Simulation summary

Task: estimate the DFT (r2SCAN) result for Li on Al's site next to S on N's site in wurtzite AlN in P63mc.
Answer: transition level above valence band (+2/+1) -0.07 eV, transition level above valence band (+1/0) 0.35 eV and transition level above valence band (0/-1) 0.84 eV

Q: What does r2SCAN with HSE06 band edges give for La vacancy in Ba2LaTaO6 in P21/c (in the growth that favours it most) (remark: further charges may be stable)?
A: The formation energy with Fermi level at valence band top (charge +3) is 0.24 eV, the formation energy with Fermi level at valence band top (charge +2) is 1.34 eV, the formation energy with Fermi level at valence band top (charge +1) is 2.70 eV, the formation energy with Fermi level at valence band top (charge 0) is 3.97 eV, the formation energy with Fermi level at valence band top (charge -1) is 5.85 eV and the formation energy with Fermi level at valence band top (charge -3) is 7.80 eV.

Task: estimate the DFT (r2SCAN) result for a random alloy of ZrGe0.25Si0.75 in Pnma.
Answer: mixing energy 4.5 meV/atom, interaction parameter 0.048 eV per shared site, density 6.04 g/cm³ and volume above Vegard's law 0.0 %

Q: What does DFT (r2SCAN) give for the (10-11) surface of La5Si3O13 in P63/m (ending in half a plane of O over La, O, half a plane of O and LaSiO, from the bulk band edges)?
A: The ionization energy is 2.5 eV.

Q: What does hybrid DFT (HSE06) give for the (110) surface of V2O5 in Fdd2 (ending in O over O and V, from the bulk band edges)?
A: The ionization energy is 9.7 eV.

Q: What does r2SCAN with HSE06 band edges give for a F monovacancy in RhZnF$_{5}$ in C2/c (4e (0, 0.12, 0.25))?
A: The unpaired electrons (charge +1) is 0.00, the unpaired electrons (charge 0) is 1 and the unpaired electrons (charge -1) is 0.00.

Task: estimate the DFT (r2SCAN) result for a dilute Mo impurity in Cu$_{4}$MgY in F-43m (remark: it replaces Cu).
Answer: heat of solution at saturation 1.40 eV, change of volume 6.4 Å³ per solute atom and solute moment 0.7 μB

Q: What does r2SCAN with HSE06 band edges give for Ni on Co's site in CaCo2O4 in Pnma (site 4c at 0.06 0.25 0.39)?
A: The zero phonon line (electron capture at charge 0) is 1.81 eV, the relaxation energy (electron capture at charge 0) is 0.15 eV, the emission peak if radiative (electron capture at charge 0) is 1.65 eV and the emission width at 300 K (electron capture at charge 0) is 0.21 eV.

Q: What does DFT (r2SCAN) give for the (0001) surface of corundum-type V2O3 in R-3c (ending in V over 3 O)?
A: The work function is 3.4 eV.
When V2O3 (R-3c) is measured, the work function is 4.9 eV (average for clean surface).

Task: estimate the DFT (r2SCAN) result for the (001) surface of FeAl2 in Fddd (ending in FeAl2 over FeAl2).
Answer: surface energy 1.6 J/m²

Q: What does hybrid DFT (HSE06) give for the (010) surface of Cs$_{2}$In$_{2}$Te$_{6}$O$_{16}$ in P-1 (top layer Te, then O, from the bulk band edges)?
A: The electron affinity is 2.1 eV.

Q: What does r2SCAN with HSE06 band edges give for an As self-interstitial in GeAs$_{2}$O$_{4}$ in P2$_{1}$/c (remark: further charges may be stable)?
A: The transition level above valence band (0/-1) is 1.54 eV, the transition level below conduction band (0/-1) is 2.44 eV, the transition level above valence band (-1/-3) is 2.72 eV and the transition level below conduction band (-1/-3) is 1.26 eV.